Computed values

compound  symmetry  functional  result
Ba3Al2HfO8  P-3m1  r²SCAN + spin-orbit coupling  valence-band spin splitting 0.00 meV; valence-band linear Rashba/Dresselhaus spin-splitting coefficient 0.00 eV Å; spin-orbit split-off energy of the conduction band 0.16 eV; conduction-band spin splitting Δ_c 0.00 meV; spin-splitting parameter α of the conduction band 0.00 eV Å
BaLa2In2O7  P42/mnm  r²SCAN + spin-orbit coupling  valence-band spin splitting 0.00 meV; valence-band linear Rashba/Dresselhaus spin-splitting coefficient 0.00 eV Å; conduction-band spin splitting Δ_c 0.00 meV; spin-splitting parameter α of the conduction band 0.00 eV Å
CdSb2S3Br2  C2/m  r²SCAN + spin-orbit coupling  valence-band spin splitting 0.00 meV; valence-band linear Rashba/Dresselhaus spin-splitting coefficient 0.00 eV Å; conduction-band spin splitting Δ_c 0.00 meV; spin-splitting parameter α of the conduction band 0.00 eV Å
Rb2NaGaI4  P2/m  r²SCAN + spin-orbit coupling  valence-band spin splitting 0.00 meV; valence-band linear Rashba/Dresselhaus spin-splitting coefficient 0.00 eV Å; conduction-band spin splitting Δ_c 0.00 meV; spin-splitting parameter α of the conduction band 0.00 eV Å
C7H16AgB11N4  P-1  r²SCAN + spin-orbit coupling  valence-band spin splitting 0.00 meV; valence-band linear Rashba/Dresselhaus spin-splitting coefficient 0.00 eV Å; conduction-band spin splitting Δ_c 0.00 meV; spin-splitting parameter α of the conduction band 0.00 eV Å
C13H8N4O  P-1  r²SCAN + spin-orbit coupling  valence-band spin splitting 0.00 meV; valence-band linear Rashba/Dresselhaus spin-splitting coefficient 0.00 eV Å; conduction-band spin splitting Δ_c 0.00 meV; spin-splitting parameter α of the conduction band 0.00 eV Å
Rb2Mg5P4  Cmcm  r²SCAN + spin-orbit coupling  valence-band spin splitting 0.00 meV; valence-band linear Rashba/Dresselhaus spin-splitting coefficient 0.00 eV Å; conduction-band spin splitting Δ_c 0.00 meV; spin-splitting parameter α of the conduction band 0.00 eV Å
Sn2P2O7  P-1  r²SCAN + spin-orbit coupling  valence-band spin splitting 0.00 meV; valence-band linear Rashba/Dresselhaus spin-splitting coefficient 0.00 eV Å; conduction-band spin splitting Δ_c 0.00 meV; spin-splitting parameter α of the conduction band 0.00 eV Å
CsTlPbS2  C2/m  r²SCAN + spin-orbit coupling  valence-band spin splitting 0.00 meV; valence-band linear Rashba/Dresselhaus spin-splitting coefficient 0.00 eV Å; conduction-band spin splitting Δ_c 0.00 meV; spin-splitting parameter α of the conduction band 0.00 eV Å
AgCuTiTe3  C2/m  r²SCAN + spin-orbit coupling  valence-band spin splitting 0.00 meV; valence-band linear Rashba/Dresselhaus spin-splitting coefficient 0.00 eV Å; conduction-band spin splitting Δ_c 0.00 meV; spin-splitting parameter α of the conduction band 0.00 eV Å
PdSnTe3  C2/m  r²SCAN + spin-orbit coupling  valence-band spin splitting 0.00 meV; valence-band linear Rashba/Dresselhaus spin-splitting coefficient 0.00 eV Å; conduction-band spin splitting Δ_c 0.00 meV; spin-splitting parameter α of the conduction band 0.00 eV Å
La6OsI10  P-1  r²SCAN + spin-orbit coupling  valence-band spin splitting 0.00 meV; valence-band linear Rashba/Dresselhaus spin-splitting coefficient 0.00 eV Å; conduction-band spin splitting Δ_c 0.00 meV; spin-splitting parameter α of the conduction band 0.00 eV Å
AgCoO2  P63/mmc  r²SCAN + spin-orbit coupling  valence-band spin splitting 0.00 meV; valence-band linear Rashba/Dresselhaus spin-splitting coefficient 0.00 eV Å; conduction-band spin splitting Δ_c 0.00 meV; spin-splitting parameter α of the conduction band 0.00 eV Å
C6H9BrN4O  P-1  r²SCAN + spin-orbit coupling  valence-band spin splitting 0.00 meV; valence-band linear Rashba/Dresselhaus spin-splitting coefficient 0.00 eV Å; conduction-band spin splitting Δ_c 0.00 meV; spin-splitting parameter α of the conduction band 0.00 eV Å
Mg2(PO4)(OH)  Pnma  r²SCAN + spin-orbit coupling  valence-band spin splitting 0.00 meV; valence-band linear Rashba/Dresselhaus spin-splitting coefficient 0.00 eV Å; conduction-band spin splitting Δ_c 0.00 meV; spin-splitting parameter α of the conduction band 0.00 eV Å
CsAgGa2Br8  P-3  r²SCAN + spin-orbit coupling  valence-band spin splitting 0.00 meV; valence-band linear Rashba/Dresselhaus spin-splitting coefficient 0.00 eV Å; conduction-band spin splitting Δ_c 0.00 meV; spin-splitting parameter α of the conduction band 0.00 eV Å